Simulation summary

When BiHgSb (P3m1) is calculated with PBEsol, the DOS near EF (about ±0.4 eV) is 0.378 states/eV per atom, the highest Γ-point phonon frequency of the simulation cell is 126.1 1/cm and the mixing energy relative to HgSb2 and HgBi2 in the P-3m1 structure is 0.889 meV/atom.
We ran TM on A15 SnMo3 (Pm-3n) and found that its DOS near EF (about ±0.4 eV) is 0.584 states/eV per atom.
When Co2WTi3 (P4/mmm) is calculated with MS-B86bl, the DOS near EF (about ±0.4 eV) is 0.908 states/eV per atom.
We ran HSE06 on Ga3Ti4Y4Ge (I4mm) (on the lattice of Y4Ti4Si3Ge) and found that its DOS near EF (about ±0.4 eV) is 0.712 states/eV per atom.
We ran r2SCAN+D3(BJ) on Co3FeS4 (I-42m) (remark: doubtful) and found that its DOS near EF (about ±0.4 eV) is 0.366 states/eV per atom, its DOS spin polarization near EF is -49.27 %, its highest Γ-point phonon frequency of the simulation cell is 368.3 1/cm and its largest single-site spin moment (m_max) is 2.813 μB.
When Pd3NiSi8 (Pm-3m) is calculated with AM05 (remark: doubtful), the DOS near EF (about ±0.4 eV) is 0.317 states/eV per atom.
We ran WC on CuAu3Mn2 (P4/mmm) and found that its DOS near EF (about ±0.4 eV) is 0.500 states/eV per atom and its largest single-site spin moment (m_max) is 3.920 μB.
We ran LDA on GeTe2 (P21/c) (at 6 GPa) and found that its DOS near EF (about ±0.4 eV) is 0.303 states/eV per atom.
When Al3Cu2 (P-3m1) is calculated with WC, the DOS near EF (about ±0.4 eV) is 0.257 states/eV per atom.
We ran HSE06+D3(BJ) on TaSe2 (tantalum(IV) selenide) (P-6m2) (-3% biaxial strain in the (0001) plane, other dimensions held) and found that its DOS near EF (about ±0.4 eV) is 0.531 states/eV per atom, its E(ε) − E(0) is 28.85 meV/atom and its average in-plane stress (tensile positive) is -7.557 GPa.
When MoTiTe4 (Pmmn) is calculated with r2SCAN+rVV10, the DOS near EF (about ±0.4 eV) is 0.640 states/eV per atom.
We ran BEEF-vdW on La2Y2PSbBi2 (P2/m) and found that its DOS near EF (about ±0.4 eV) is 0.226 states/eV per atom.
We ran HSE06 on AgRh2Ca2 (C2/m) and found that its DOS near EF (about ±0.4 eV) is 0.371 states/eV per atom.
When 1T-palladium diselenide is calculated with BEEF-vdW, the DOS near EF (about ±0.4 eV) is 0.429 states/eV per atom.
When Sc3SiTeSe (Imm2) is calculated with mBEEF, the DOS near EF (about ±0.4 eV) is 0.381 states/eV per atom and the mixing energy relative to Sc3SiSe2 and Sc3SiTe2 in the Immm structure is 20.21 meV/atom.
We ran optB88-vdW on In4Ga2P3Bi3 (Pmm2) and found that its DOS near EF (about ±0.4 eV) is 0.126 states/eV per atom.
When L12 Pt3Fe (Pm-3m) is calculated with LDA, the DOS near EF (about ±0.4 eV) is 1.185 states/eV per atom, the DOS spin polarization near EF is -39.04 % and the largest single-site spin moment (m_max) is 3.097 μB. Measurements on it find an ordered moment of 3.3 μB (for Fe).
We ran HSE06 on TiHf5S6 (P-62m) (+1% biaxial strain in the (0001) plane) and found that its DOS near EF (about ±0.4 eV) is 0.086 states/eV per atom, its E(ε) − E(0) is 3.010 meV/atom and its average in-plane stress (tensile positive) is 2.851 GPa.
When Ni8Li3Cu (P-3m1) is calculated with HSE06, the DOS near EF (about ±0.4 eV) is 0.333 states/eV per atom, the DOS spin polarization near EF is -30.10 % and the largest single-site spin moment (m_max) is 0.961 μB.
When In2RhIr (P4/mmm) is calculated with TM, the DOS near EF (about ±0.4 eV) is 0.438 states/eV per atom and the mixing energy relative to RhIn and IrIn in the Pm-3m structure is -8.570 meV/atom.
When Ag4SnGe (P1) is calculated with HSE06, the DOS near EF (about ±0.4 eV) is 0.287 states/eV per atom and the mixing energy relative to Ag2Sn and Ag2Ge in the C2/m structure is -1.211 meV/atom.
We ran PBEsol on InAl2Co6Zr3 (Immm) and found that its DOS near EF (about ±0.4 eV) is 0.605 states/eV per atom, its DOS spin polarization near EF is 30.92 %, its arithmetic mean of the Voigt and Reuss shear moduli is 84.42 GPa, its E_VRH is 218.1 GPa, its highest Γ-point phonon frequency of the simulation cell is 316.2 1/cm and its largest single-site spin moment (m_max) is 0.593 μB.
When CrBiScCuO6 (Cm) is calculated with r2SCAN+rVV10, the DOS near EF (about ±0.4 eV) is 0.198 states/eV per atom, the DOS spin polarization near EF is 96.92 % and the largest single-site spin moment (m_max) is 1.948 μB.
When Ga (elemental gallium) (R-3m) (at 3 GPa) is calculated with HSE06, the DOS near EF (about ±0.4 eV) is 0.160 states/eV per atom.
We ran PBEsol on Ni9CuAg2 (C2/m) (remark: doubtful: it relaxed to a cell whose proportions differ from the given one's by over 8%) and found that its DOS near EF (about ±0.4 eV) is 1.305 states/eV per atom, its DOS spin polarization near EF is -61.05 %, its arithmetic mean of the Voigt and Reuss shear moduli is 74.76 GPa, its E_VRH is 198.9 GPa, its highest Γ-point phonon frequency of the simulation cell is 294.4 1/cm and its largest single-site spin moment (m_max) is 0.689 μB.
When Al3Co2Rh (P4/mmm) is calculated with LDA, the DOS near EF (about ±0.4 eV) is 0.437 states/eV per atom and the largest single-site spin moment (m_max) is 0.000 μB.
When SnTaSe2 (P-6m2) is calculated with HSE12s, the DOS near EF (about ±0.4 eV) is 0.355 states/eV per atom.
We ran vdW-DF2 on Co8B3C (P422) and found that its DOS near EF (about ±0.4 eV) is 1.007 states/eV per atom, its DOS spin polarization near EF is -60.28 % and its largest single-site spin moment (m_max) is 1.180 μB.
When Y6PO12 (R-3) is calculated with LDA, the DOS near EF (about ±0.4 eV) is 0.582 states/eV per atom.
We ran PBEsol on MgZnZr2Rh2 (Imma) and found that its DOS near EF (about ±0.4 eV) is 0.611 states/eV per atom, its arithmetic mean of the Voigt and Reuss shear moduli is 57.74 GPa, its E_VRH is 149.9 GPa, its highest Γ-point phonon frequency of the simulation cell is 327.3 1/cm, its mixing energy relative to MgZrRh and ZnZrRh in the P4/nmm structure is 4.808 meV/atom and its VRH Poisson's ratio is 0.298.
We ran PBEsol on Pd2LaCaAs2 (C2/m) and found that its DOS near EF (about ±0.4 eV) is 0.387 states/eV per atom and its highest Γ-point phonon frequency of the simulation cell is 238.0 1/cm.
We ran r2SCAN+rVV10 on Cu2FeCa3O6 (C2/m) and found that its DOS near EF (about ±0.4 eV) is 0.137 states/eV per atom, its DOS spin polarization near EF is -14.10 %, its largest single-site spin moment (m_max) is 2.792 μB and its mixing energy relative to CaCuO2 and CaFeO2 in the P4/mmm structure is -34.43 meV/atom.